## Cs2HfO3 (cesium hafnium oxide) (Cmce, no. 64)
HSE06 results
remark: doubtful: it includes the strain energy of another functional's geometry
energy of formation: -2.52 eV per atom

## Sb2S2Se (R3m, no. 160)
r2SCAN+D3(BJ) results
energy of formation: -0.30 eV per atom

## UPtAs2 (uranium platinum arsenide) (P4/nmm, no. 129)
SCAN+rVV10 results
remark: doubtful: it includes the strain energy of another functional's geometry
energy of formation: -0.61 eV per atom

## LiNbS2 (lithium niobium sulfide) (P-6m2, no. 187)
RPA@r2SCAN results
energy of formation: -1.52 eV per atom